| crystal | space group | case | lab value | functional | result |
|---|---|---|---|---|---|
| Al₃BP₄ | R3m, #160 | - | - | r²SCAN | formation enthalpy -0.47 eV/atom |
| Ag₂Mo | Cmcm, #63 | - | - | r²SCAN | atomic volume 16.7 A^3/atom |
| ordered CuIn₀.₅Al₀.₅Se₂ | C2, #5 | - | - | WC | calculated energy band gap 0.35 eV |
| fluorite-type tin dioxide | Fm3̄m, #225 | - | SnO2 (phase not stated): band gap = 3.6 eV (macroscopic bulk) | HSE | calculated energy band gap 1.80 eV |
| Al₅GaCo₆ | Cmmm, #65 | +1% biaxial strain in the (001) plane, other dimensions held | - | r²SCAN | density of states within about 0.4 eV of the Fermi energy 0.487 states/eV per atom; total energy per atom referenced to zero strain 3.242 meV per atom; direction-averaged in-plane stress σ_ip (positive for tension) 4.440 GPa |
| AgCaTeF | P4/nmm, #129 | -1% uniaxial strain along [001] | - | AM05 | CBM effective mass 0.21 m0 |
| ordered HgS₀.₄Se₀.₄Te₀.₂ | C2/m, #12 | - | - | r2SCAN+SOC | density of states within about 0.2 eV of the Fermi energy 0.318 states/eV per atom |
| Ti | Im-3m | - | - | GGA-PBEsol | density of states within about 0.2 eV of the Fermi energy 2.160 states/eV per atom; average v_F 3.110 10⁵ m/s |
| Na₃Eu₃Sb₂Bi | P6̄2m, #189 | - | - | PET-OMat-S (machine-learned potential) | bulk modulus B_0 29 GPa |
| PtSr₂O₂F₂ | I4/mmm, #139 | - | - | SevenNet-l3i5 (machine-learned potential) | lowest zone-center optical phonon frequency (negative if imaginary) -117.3 cm-1 |
| SrRhNiBiSb | P4/nmm | +2.25% shear strain between [100] and [001] | - | GGA-PBEsol | density of states within about 0.2 eV of the Fermi energy 0.699 states/eV per atom; tangential stress 0.668 GPa |
| SnPb₂S₃ | Immm, #71 | started as Imm2 | - | HSE | formation enthalpy -0.49 eV/atom |
| Pd₃Au | Cmmm, #65 | at 1.5 GPa | - | r²SCAN | density of states within about 0.2 eV of the Fermi energy 1.395 states/eV per atom; average v_F 2.790 10⁵ m/s |
| Y2S2Te | Immm | - | - | EV93 | calculated lowest direct band-gap energy E_dir 2.429 eV |
| Al₃AgP₂Se₂ | P4̄m2, #115 | - | - | PET-OMat-S (machine-learned potential) | lowest zone-center optical phonon frequency (negative if imaginary) 43.69 cm-1 |
| Ti2FeGa | F-43m | on the lattice of Mn2FeGa | - | PET-OMat-S (machine-learned potential) | v_L (polycrystal) 7.076 km s⁻¹; v_t (polycrystal) 3.174 km s⁻¹; θ_D from elastic constants 467.1 K |